DFT results

We ran PBEsol on monoclinic AlCdLiS3 in Cm, monoclinic and found that its formation energy is -1.05 eV per atom. When Ni8Sn in I4/mmm (+1.5% biaxial strain in the (001) plane) is calculated with PBEsol, the lowest optical phonon at the zone centre (negative if imaginary) is 133.5 cm⁻¹. When YNbO4 in I41/amd is calculated with r²SCAN, the static dielectric constant is 12.6. When orthorhombic In3Zr5 in Cmmm, orthorhombic (using the Ti5In3 cell parameters) is calculated with r²SCAN, the mean distance to the nearest neighbour is 2.929 Å and the mean distance from the Zr site to its 12 nearest neighbours is 2.972 Å. When K2CaCdSb2 in P-4m2 is calculated with SCAN+rVV10, the formation energy is -0.72 eV per atom. When beta-Ge3N4 in P63/m (-3% biaxial strain in the (10-10) plane, other dimensions held) is calculated with GW (G0W0 from r²SCAN), the calculated smallest direct gap is 4.698 eV. We ran PBEsol on monoclinic TaZrGe2Si2 in C2/m, monoclinic and found that its formation energy is -0.37 eV per atom. We ran r²SCAN on Rb6OTe2 in P-3m1 and found that its static dielectric constant is 8.8. We ran HSE06 on CdZn3Se3Te in Pmm2 (+2.4% uniaxial strain along [010], other dimensions held) (remark: without LO-TO splitting) and found that its highest zone-center phonon is 215 cm⁻¹. We ran r²SCAN on tetragonal GaAg2BTe4 in I-4, tetragonal and found that its calculated band gap is 1.12 eV. When cubic NiSi2 in Fm-3m, cubic is calculated with r²SCAN (remark: without LO-TO splitting), the highest zone-center phonon is 334 cm⁻¹. When tetragonal Ga2Cu5Au in I4/mmm, tetragonal is calculated with HSE06, the density of states within about 0.2 eV of the Fermi level is 0.238 states/eV per atom. We ran PBEsol on In2Al2P3As in R3m and found that its lowest optical phonon at the zone centre (negative if imaginary) is 39.12 cm⁻¹. We ran r²SCAN on Mg5S4Te in I-4m2 and found that its calculated smallest direct gap is 2.547 eV. We ran HSE06 on rhombohedral BiMgO3 in R-3, rhombohedral ((10-10) plane strained biaxially by +2%, remaining dimensions unchanged) and found that its lowest optical phonon at the zone centre (negative if imaginary) is 94.15 cm⁻¹. We ran r²SCAN+D3(BJ)-ATM on FrCs3Br4 in Cmmm (-2.25% biaxial strain in the (010) plane, other dimensions held) and found that its calculated band gap is 4.85 eV.